Simulation summary

PBEsol ΔSCF on r2SCAN+rVV10 geometries gives a C atom (bonded to 3 H and C; one of 2 alike) of intact adsorbed acetylacetone (enol) on amorphous HfO2 with 6.7 F atoms/nm² (adsorbate coverage of 0.84 per nm²) (remark: its lab check passed, but had no case like this; one small patch, and a learned potential made the glass; the surface is metastable, as it has a lower form) a C 1s core ionization energy (relative to the vacuum level of the surface with no adsorbate, calibrated using one experimental peak) of 291.40 eV. PBEsol on HSE06 geometries gives the Cd_Ga-Ge_Ga associate in wurtzite GaN (charge +1, spin 1/2, about C1 symmetry, nucleus: Ga with 4 N at 1.93 to 1.97 Å, 5.16 Å from the atom with the most spin) a ⁶⁹Ga nuclear quadrupole coupling eQV_zz/h of 4.37 MHz and a Voronoi atomic spin population ρ of 0.003 electrons. r²SCAN predicts that the Ag_Si defect in α-quartz SiO2 (P3221, no. 154) (total magnetization (μB): 1 for q = -2, 0 for q = -3, metastable minimum for q = -2) (remark: an unsure charge correction; one vibration describes it poorly; such barriers missed their lab check, and real ones can be far lower) has a classical electron-capture energy barrier from the crossing of the configuration-coordinate curves, initial charge -2 of 0.02 eV and a Marcus barrier height for electron trapping at the defect with charge -2 of 0.00 eV. PBEsol on HSE06 geometries gives the Si_Ge-Y_Ge associate in α-quartz GeO2 (charge 0, spin 1/2, about C1 symmetry, nucleus: Ge with 4 O at 1.73 to 1.80 Å, 1.8 Å from the atom with the most spin) (remark: a lower, rearranged state exists) a ⁷³Ge quadrupolar coupling constant of -11.6 MHz and a Voronoi atomic spin population ρ of -0.007 electrons. RPBE//rev-vdW-DF2 gives the reaction O2* → 2 O* on Rh(111) precovered with 1.9 (MeCp) per nm² (1.57 nm² cell) a barrier height from the adsorbed reactant to the transition state of 0.09 eV and a reverse reaction barrier with respect to separately adsorbed products of 2.64 eV. r²SCAN predicts that W diffusing by the vacancy mechanism in Mo3Si (Pm-3n, no. 223) (substitutional on the Mo site, paired with V_Mo) has a Bader charge on W at the saddle point of 0.08 e, a local magnetic moment on W in the transition state of 0 μB, a V_rel (saddle point) of -1.8 Å³, a d_min(W-Mo) at the TS of 2.46 Å and a d_min(W-Si) at the TS of 2.62 Å. LAK on r2SCAN geometries predicts that a Zn atom (bonded to 4 O; 3.40 Å from the defect) at interstitial H (charge -1; as H on metal; nearest metals Zn at 1.6 Å, Zn at 1.6 Å, Zn at 2.8 Å, Zn at 2.9 Å and Zn at 3.2 Å) in non-crystalline Ga-Zn oxide of metal composition Ga:Zn = 1:5 (remark: such values missed their lab check; a learned potential made the glass; usually not the lowest form at this charge; includes a lasting rearrangement of the glass) has a ⁶⁷Zn C_Q of -20.7 MHz. HISS predicts that H_i near the a-Al2O3/a-SiO2 interface (amorphous SiO2 layer, 4.7 Å away from interface 1, bonded to 1 oxygen when the charge is +1 and to 1 silicon when it is -1, Fermi level at the top of the valence band of amorphous Al2O3, with respect to H2 molecules) (remark: one site in one model; includes a wider rearrangement of the stack; not checked against measurements) has a ΔHf (q = +1) of -3.70 eV. r2SCAN on r2SCAN+rVV10 geometries predicts that a Ga atom (bonded to 2 C, and to O of the surface) of intact adsorbed GaMe3 on clean amorphous Al2O3 surface (adsorbate coverage of 0.90 per nm²) (remark: one small patch, and a learned potential made the glass; partly dissociated, with a bond stretched by over 18%; at best metastable, as a reacted form is lower) has a net Bader charge of the gallium atom in the ground state of 1.40 e, a Bader charge on Ga in the core-hole state, including the charge of the hole of 1.68 e and a Bader electron gain ΔN of the adsorbate in response to core ionization (overestimates the transferred charge) of 0.16. r²SCAN gives the Mg_Sn defect in tetragonal rutile SnO2 (q = -1, 1 unpaired spin) a Mg displacement from the ideal lattice site of 0.00 Å. PBE0-D3(BJ) on a saddle from the learned potential OrbMol-v2 gives the gas-phase ligand exchange Mo(CH2CHCH2)Cp(CO)2 + Al(CH3)3 → Mo(CH3)Cp(CO)2 + Al(CH2CHCH2)(CH3)2 (remark: not checked against measurements; DFT didn't confirm this saddle) a zero-point-exclusive TS energy relative to the reactants at infinite separation (S = 0 path, elementary step 1 of 2) of 124.0 kJ mol⁻¹. HSE06 gives a germanium vacancy close to the Ge(001)/GeO2 interface (8.4 Å from interface 2 into the Ge, bonded to 4 Ge atoms) (remark: one site in one model; not converged with the cell's size; this method missed its lab check) an energy of the 0/-1 charge transition level above the valence-band maximum of germanium of 0.03 eV, an EC − Et (0/-1, Ge) of 0.64 eV, a thermodynamic transition level ε(0/-1) relative to the valence band maximum of amorphous GeO2 of 3.23 eV, a trap depth below the conduction band of amorphous GeO2, 0/-1 transition of 1.96 eV, an energy of the -1/-2 charge transition level above the valence-band maximum of germanium of 0.17 eV and an EC − Et (-1/-2, Ge) of 0.49 eV. PBEsol predicts that diffusion of the pair of substitutional Si and a vacancy on Ni sites along the Σ7 (321)[-111] symmetric tilt grain boundary in CsCl-type NiAl (remark: not checked against measurements; a path might leave an antisite behind; the defect's lowest form includes an antisite, and might come apart) has a migration barrier along the easiest direction, referenced to bulk of -0.40 eV and a migration barrier in the easiest direction minus the bulk's, plus the segregation energy of -1.60 eV. harmonic transition-state theory on optB88-vdW//rev-vdW-DF2 predicts that the formation of IrF5* and F* from IrF6* on the Al/Ir-terminated IrAl(110) slab with CH3CH(CH2)CH3 preadsorbed at a surface density of 2.9 nm⁻² (cell cross-section 1.02 nm^2) (remark: the same calculation in rev-vdW-DF2 missed its lab check on clean surfaces' barriers; any barrier to entering the layer is left out; may be too fast, as any rise to the separated fragments isn't counted) has a log10 of the reactive uptake coefficient at 300 °C, excluding site blocking by the layer of 0.0. r2SCAN-D4/SMD//B3LYP-D4 predicts that water attack on a Si(OH)3-CH2SiH3 cluster representing SiC or SiCO with Si–C bond rupture in aqueous medium (6 further explicit waters, in pure water, an alternative to the lowest path found, dissociative path) (remark: this method missed its lab check; rough, as a constrained structure stands in for a saddle) has an activation free energy at 25 °C (largest rise from the reactants or any earlier minimum) of 160.6 kJ mol⁻¹. optB86b-vdW gives a parallel bilayer of CdI2-type ZnBr2 on GaSe midway between AbbA BcA and AbbA CaB stacking (stacking listed bottom to top, anions in uppercase, layers strained to a common in-plane lattice constant) (remark: not checked against measurements) an electrostatic potential jump from the vacuum below to the vacuum above of 69.2 mV.